First-principles data

the K + Ca system (two neutral atoms in free space) (lowest electronic state obtained, classical binary collision, repulsive part of the potential only, energy in the centre-of-mass frame) was studied in scalar-relativistic CCSD(T) (remark: not checked against measurements), where its MTCS at 100 eV equals 3.81 Å², its MTCS at 300 eV equals 2.06 Å², its MTCS at 1000 eV equals 0.953 Å² and its MTCS at 3000 eV equals 0.417 Å².

The point defect Ag_Si in zinc-blende Ge₀.₅Si₀.₅ (F-43m, No. 216) was studied in r2SCAN with HSE06 band edges (remark: less sure for a partly filled d or f shell), where its acceptor level (1-/0) above Ev equals 0.66 eV and its acceptor level (1-/0) below Ec equals 0.43 eV.

Within r2SCAN meta-GGA, Ba1 Tl2 (P6₃/mmc, No. 194) (after r2SCAN structural relaxation) is found to have a specific Sharvin conductance, (0001) plane of 0.0536 ×10¹⁵ S/m², a specific Sharvin conductance, (10-10) plane of 0.0782 ×10¹⁵ S/m², a specific Sharvin conductance, (11-20) plane of 0.0786 ×10¹⁵ S/m² and a specific Sharvin conductance, (10-11) plane of 0.0742 ×10¹⁵ S/m².

Within r2SCAN+rVV10, the reaction O-H* + Si3H8 → O-SiH2(SiH3)* + SiH4 on amorphous Al₂O₃ with 7.2 OH per 100 Å² of surface (A = 1.11 nm² per cell) (remark: not checked against measurements; one patch of a glass that a learned potential made; other bonds change too; the slab has a lower form) is found to have a reaction energy to the adsorbed products, relative to the separated reactants of -1.67 eV, a ΔE, separated reactants → separated products of -1.34 eV and a gaseous product desorption energy of 0.33 eV.